Simulation summary

Formula & System & Theory & Remark & Quadrupole coupling C_Q of ¹⁷O [MHz] \\
\hline
a-InGaZnO$_{4}$ (low density, 5.53 g/cc) & O atom (bonded to 2 In and 1 Zn; 2.66 Å from the defect) at interstitial H (charge -1; as H on metal; nearest metals Zn at 1.8 Å, In at 1.9 Å, Ga at 2.6 Å, Zn at 2.7 Å and Ga at 3.4 Å) & HSE06 on r2SCAN geometries & such values missed their lab check; a learned potential made the glass; usually not the lowest form at this charge & 4.02 \\
amorphous ternary oxide containing indium and gallium in a mole ratio of 3 to 1 & O atom (bonded to 3 In; 2.68 Å from the defect) at an O vacancy (charge 0; the missing O was bonded to 3 In and 1 Ga; nearest metals Ga at 1.6 Å, In at 1.9 Å, In at 2.4 Å, In at 2.5 Å and In at 3.7 Å) & LAK on r2SCAN geometries & such values missed their lab check; a learned potential made the glass & 2.97 \\